[optB86b-vdW] tungsten molybdenum silicide WMo2Si6 in #21, (001)-oriented surface, 13.2 Å film (remark: doubtful: it includes the strain energy of another functional's geometry): surface energy per unit area = 2.3 J/m^2
[DFT (r2SCAN)] intermetallic Au3Cu3Sn5Bi in #156, Au-site Ag (site 2 of 3), 11.1% Ag: mean density of states in a window of roughly ±0.4 eV centred on E_F = 0.351 states/eV per atom
[DFT (PBEsol)] Sc3CoC4 in Immm, (100) surface, 6.8 Å film: electron work function = 3.6 eV
[DFT (PBEsol)] MgSiO3 in C2/m, N substituting for O (site 3 of 3), 1 in 18: calculated widest band gap in the vicinity of the Fermi level = 2.709 eV, calculated gap between the highest occupied and lowest unoccupied levels = 0.527 eV [experimental value: undoped MgSiO3 (enstatite, Pbca): band gap 8.8 eV (300 K, normal-incidence specular reflectance)]
[DFT (PBEsol)] indium gallium aluminum nitride InGa4AlN6 in #156, neutral N vacancy (site 4 of 6), 36-atom cell: average outward breathing displacement of the defect's nearest neighbours = -0.051 Å, maximum displacement of a host atom from its unrelaxed position = 0.109 Å
[DFT (r2SCAN)] ordered Zn0.5Cd0.5O in #123, (110)-oriented surface, 9.2 Å film: ionization potential = 4.7 eV
[HSEsol] TiSiO4 in #31, (100)-oriented surface, 8.5 Å film: calculated direct band gap = 3.743 eV
[DFT (PBEsol)] ZrTiO4 in C2: volume per atom = 13 Å^3/atom
[PET-OMat-S+D3(BJ) (machine-learned potential)] ordered CdSe0.25Te0.75 in #8: ΔH_f = -0.4 eV per atom
[DFT-LDA] niobium palladium silicide NbPdSi in #62: mean density of states in a window of roughly ±0.4 eV centred on E_F = 0.588 states/eV per atom
[MACE-MPA-0 (machine-learned potential)] lithium hydride LiH in #225, (110)-oriented surface, 7.0 Å film: surface energy per unit area = 0.9 J/m^2
[DFT-LDA] 4H-SnS2 in P63mc, sheet, 1 layer: cleaving energy = 0.2 J/m^2
[DFT (PBE)] zirconium nitride ZrN in #194, (10-10)-oriented surface, 8.2 Å film (remark: doubtful: it includes the strain energy of another functional's geometry): surface energy per unit area = 1.5 J/m^2
[PET-MAD-S 1.6 (machine-learned potential)] VTaC2 in R-3m, Nb substituting for Ta, 1 in 7: energy of substitution = 0.2 eV
[DFT (PBE)] Bi2Sb2SeTeS4, sheet (remark: doubtful): electron affinity = 4.7 eV
[DFT-LDA] indium aluminum arsenide In2AlAs3 in #44, (100)-oriented surface, 4.2 Å film: electron affinity = 3.7 eV